Within r2SCAN-D4/SMD//B3LYP-D4, the aqueous oxidation of the Si-Si bond of Si(OH)3-SiH3 (a cluster model of silicon) by H2O2 (1 further explicit water, etchant at 1 mol/L, an alternative to the lowest path found, one-step oxidation) (remark: this method missed its lab check) is found to have an overall free-energy barrier ΔG‡ (25 °C, largest climb from the reactants or any earlier minimum) of 68.4 kJ mol⁻¹.

Within PBE0-D3(BJ)/SMD//B3LYP-D4, the aqueous cleavage of the Si-F bond of Si(OH)3-F by water (helped by NH4⁺) (extra explicit waters: 3, etchant: 1 M, mechanism: associative) (remark: this method missed its lab check) is found to have an overall free-energy barrier ΔG‡ (25 °C, largest climb from the reactants or any earlier minimum) of 72.1 kJ mol⁻¹ and a common logarithm of the transition-state theory (TST) rate per bond per second in 1 molar etchant at 25 °C of 0.2.

breaking of the Si–O bond in the SiO₂ model compound Si(OSiH₃)(OH)₂-OSiH₃ by HF combined with HCl under aqueous conditions (associative mechanism, 3 additional explicit waters, preformed etchant complex at 1 mol/L) was studied in ωB97M-V/C-PCM//B3LYP-D4 (remark: this method missed its lab check), where its overall free-energy barrier ΔG‡ (25 °C, largest climb from the reactants or any earlier minimum) equals 62.7 kJ mol⁻¹ and its log10 of the Eyring rate constant per bond (s⁻¹) at 25 °C and 1 M preassociated etchant equals 1.8.

Within PBE0-D3(BJ)/SMD//B3LYP-D4, the aqueous oxidation of the Si-Si bond of SiF-Si under the dimer of a nine-atom cage cut from Si(100) and capped with H (a cluster model of silicon) by HO2⁻ (stepwise oxidation mechanism, 3 additional explicit waters, etchant concentration 1 mol/L) (remark: this method missed its lab check) is found to have an overall free-energy barrier ΔG‡ (25 °C, largest climb from the reactants or any earlier minimum) of 32.8 kJ mol⁻¹ and a common logarithm of the transition-state theory (TST) rate per bond per second in 1 molar etchant at 25 °C of 7.1.

Within ωB97M-V/C-PCM//B3LYP-D4, the aqueous cleavage of the Si-O bond of Si(CH3)2(OH)-OSiH3 (a cluster model of a low-k organosilicate) by H3PO4 (3 further explicit waters, etchant at 1 mol/L, direct path with no adduct) (remark: this method missed its lab check) is found to have an overall free-energy barrier ΔG‡ (25 °C, largest climb from the reactants or any earlier minimum) of 100.4 kJ mol⁻¹ and a common logarithm of the transition-state theory (TST) rate per bond per second in 1 molar etchant at 25 °C of -4.8.

the aqueous cleavage of the Si-N bond of Si(NH2)2(OH)-NH2 (a cluster model of silicon nitride) by acid hydrolysis with H3O⁺ (3 further explicit waters, etchant at 1 mol/L, associative path) was studied in ωB97M-V/SMD//B3LYP-D4 (remark: this method missed its lab check; ωB97M-V's Si-N barriers are far below those from measured etch rates), where its overall free-energy barrier ΔG‡ (25 °C, largest climb from the reactants or any earlier minimum) equals 33.5 kJ mol⁻¹ and its common logarithm of the transition-state theory (TST) rate per bond per second in 1 molar etchant at 25 °C equals 6.9.

Within ωB97M-V/C-PCM//B3LYP-D4, the reaction in which H₃PO₄ cleaves the Ti–N bond of Ti(OH)₃-NHTi(OH)₃, a model fragment of an oxidised titanium nitride surface, in an aqueous medium (3 added explicit waters, c(etchant) = 1 mol/L, via initial addition of the new group to the metal) (remark: this method missed its lab check; the metal has fewer neighbors than in many solids, so may react far more easily than its film; the metal may hold too few waters; ωB97M-V's barriers on metals are below measured ones; forms with a further bridge, which can be much lower, were left out) is found to have an overall free-energy barrier ΔG‡ (25 °C, largest climb from the reactants or any earlier minimum) of 44.2 kJ mol⁻¹ and a common logarithm of the transition-state theory (TST) rate per bond per second in 1 molar etchant at 25 °C of 5.1.

Within ωB97M-V/C-PCM//B3LYP-D4, the hydrolysis of the Si–H bond of SiH₃-H in water (pure water, 3 explicit water molecules added, direct reaction, no adduct formed) (remark: this method missed its lab check) is found to have an overall free-energy barrier ΔG‡ (25 °C, largest climb from the reactants or any earlier minimum) of 137.9 kJ mol⁻¹ and a log10(k_Eyring/s⁻¹) per bond at 25 °C in pure water of -11.4.

Within LC-ωPBE-D3(BJ)/SMD//B3LYP-D4, the aqueous cleavage of the Sn-O bond of Sn(OH)3-OSi(OH)3 (a cluster model of a silicate of Sn) by water (3 further explicit waters, in pure water, hydrolysis) (remark: this method missed its lab check; rough, as its top isn't a saddle; the metal has fewer neighbors than in many solids, so may react far more easily than its film; the metal may hold too few waters; ωB97M-V's barriers on metals are below measured ones; forms with a further bridge, which can be much lower, were left out) is found to have an overall free-energy barrier ΔG‡ (25 °C, largest climb from the reactants or any earlier minimum) of 46.0 kJ mol⁻¹ and a log10(k_Eyring/s⁻¹) per bond at 25 °C in pure water of 4.7.

the oxidative attack of HO₂⁻ on the Si–Si bond of the SiHF₂–SiH₃ cluster model of Si in water (3 extra explicit H2O, [etchant] = 1 M, multistep oxidation, not the lowest path found) was studied in DLPNO-CCSD(T)/CBS//B3LYP-D4 plus ωB97M-V/SMD solvation (remark: this method missed its lab check; rough, as a constrained structure stands in for a saddle), where its overall free-energy barrier ΔG‡ (25 °C, largest climb from the reactants or any earlier minimum) equals 73.6 kJ mol⁻¹.

Within LC-ωPBE-D3(BJ)/SMD//B3LYP-D4, the aqueous cleavage of the B-O bond of [B(OH)2F-OSiH3]⁻ (a cluster model of borosilicate glass) by water (3 further explicit waters, in pure water, dissociative path) (remark: this method missed its lab check) is found to have an overall free-energy barrier ΔG‡ (25 °C, largest climb from the reactants or any earlier minimum) of 72.1 kJ mol⁻¹ and a log10(k_Eyring/s⁻¹) per bond at 25 °C in pure water of 0.2.

Within LC-ωPBE-D3(BJ)/SMD//B3LYP-D4, the wet chemical oxidation of the Ge-Sn bond in GeSn (cluster model GeH₂(OH)-SnH₃) by aqueous H₂O₂ (etchant conc. 1 M, single-step oxidation, 3 added explicit H₂O) (remark: this method missed its lab check; B3LYP-D4 and ωB97M-V disagree, so the saddle may be misplaced) is found to have an overall free-energy barrier ΔG‡ (25 °C, largest climb from the reactants or any earlier minimum) of 181.2 kJ mol⁻¹ and a common logarithm of the transition-state theory (TST) rate per bond per second in 1 molar etchant at 25 °C of -19.0.

the aqueous oxidation of the Si-Si bond of SiH-Si at a corner of a ten-atom cage cut from silicon and capped with H, as on a (111) face (a cluster model of silicon) by peracetic acid (etchant conc. 1 M, single-step oxidation, 3 added explicit H₂O) was studied in r2SCAN-D4/SMD//B3LYP-D4 (remark: this method missed its lab check), where its overall free-energy barrier ΔG‡ (25 °C, largest climb from the reactants or any earlier minimum) equals 77.2 kJ mol⁻¹ and its common logarithm of the transition-state theory (TST) rate per bond per second in 1 molar etchant at 25 °C equals -0.7.

the aqueous cleavage of the Sn-O bond of Sn(OH)3-OSn(OH)3 (a cluster model of SnO2) by oxalic acid (3 added explicit waters, c(etchant) = 1 mol/L, via initial addition of the new group to the metal) was studied in r2SCAN-D4/SMD//B3LYP-D4 (remark: this method missed its lab check; rough, as its top isn't a saddle; the metal has fewer neighbors than in many solids, so may react far more easily than its film; the metal may hold too few waters; ωB97M-V's barriers on metals are below measured ones; forms with a further bridge, which can be much lower, were left out), where its overall free-energy barrier ΔG‡ (25 °C, largest climb from the reactants or any earlier minimum) equals 57.1 kJ mol⁻¹ and its common logarithm of the transition-state theory (TST) rate per bond per second in 1 molar etchant at 25 °C equals 2.8.

the cleavage of the Si–N bond by aqueous F⁻ in the Si(OH)₃-NHSi(CH₃)₃ cluster model of SiCN (extra explicit waters: 3, etchant: 1 M, mechanism: associative) was studied in PBE0-D3(BJ)/SMD//B3LYP-D4 (remark: this method missed its lab check; ωB97M-V's Si-N barriers are far below those from measured etch rates), where its overall free-energy barrier ΔG‡ (25 °C, largest climb from the reactants or any earlier minimum) equals 66.5 kJ mol⁻¹ and its common logarithm of the transition-state theory (TST) rate per bond per second in 1 molar etchant at 25 °C equals 1.1.

the nucleophilic cleavage by F⁻ of the Si–N bond in the SiF₃-NHSiH₃ cluster model of Si3N4 in aqueous media (associative alternative to the lowest reaction path identified, at 1 M etchant with 3 more explicit waters) was studied in PBE0-D3(BJ)/SMD//B3LYP-D4 (remark: this method missed its lab check; ωB97M-V's Si-N barriers are far below those from measured etch rates), where its overall free-energy barrier ΔG‡ (25 °C, largest climb from the reactants or any earlier minimum) equals 57.6 kJ mol⁻¹.